Calculated properties

We ran non-SCC DFTB+LJ (tight binding) on wurtzite BN (remark: doubtful: it includes the strain energy of another functional's geometry) and found that its energy relative to the P63/mmc structure is 390.1 meV/atom.

We ran optB88-vdW on KLaPdO3 in C2/m, monoclinic (-1.6% biaxial strain in the (010) plane) and found that its computed band gap is 0.37 eV.

We ran DFT-PBE on zinc-blende Si0.5Sn0.5 and found that its density is 4.364 g/cm³, its mean distance to the nearest neighbour is 2.627 Å, its lattice constant a is 6.068 Å and its shortest distance from Sn to another atom is 2.627 Å.

We ran DFT (LDA) on VF2 in P42/mnm and found that its net magnetic moment is 1.00 μB/atom.

When AlN (+3% biaxial strain in the (0001) plane) is calculated with DFT-r2SCAN, the strain normal to the (0001) plane is -1.790 %.

When ordered Sn0.5Si0.5O2 in Cmmm, orthorhombic is calculated with DFT (LDA), the computed smallest direct gap is 2.497 eV.

We ran rSCAN on Ti2NbTaSi4 in Pmmm (-1.6% biaxial strain in the (010) plane) (remark: doubtful: the k-mesh, or the interpolation on it, may be too coarse) and found that its density of states within about 0.2 eV of the Fermi level is 0.456 states/eV per atom.

When an ultrathin sheet of Sb2Te3 (+3% biaxial strain in its plane) is calculated with HSEsol, the electron affinity is 4.89 eV.

When Ni2Cu3Al3 in P-6m2 is calculated with MACE-MPA-0 (machine-learned potential), the elastic constant C44 is 42.62 GPa.

When BaSc2ZrO6 in R32 is calculated with SevenNet-l3i5 (machine-learned potential) (remark: without LO-TO splitting), the highest zone-center phonon frequency is 698 cm-1.

We ran rVV10 on trigonal GeSb4Te7 (-1.6% biaxial strain in the (0001) plane) and found that its volume is 32.6 Å³/atom.

When Pd4In in P-6m2, hexagonal is calculated with PET-OMat-S (machine-learned potential), the bulk modulus is 127 GPa.

We ran DFT-PBE on Pd3Nb2Se8 in Pbam, orthorhombic (-3.6% biaxial strain in the (010) plane, other dimensions held) and found that its mean distance to the nearest neighbour is 2.488 Å, its shortest distance from Se to its first shell of neighbours is 2.453 Å and its longest distance from Se to its first shell of neighbours is 2.623 Å.

We ran DFT-r2SCAN on KScRu2O6 in I-42m and found that its volume is 11.4 Å³/atom.

When Bi2FeAlO6 in P4/mmm is calculated with DFT-r2SCAN (remark: doubtful), the formation energy is -1.69 eV/atom.

When YLuO3 in P3m1, trigonal is calculated with PBE0@PBE, the computed band gap is 6.66 eV.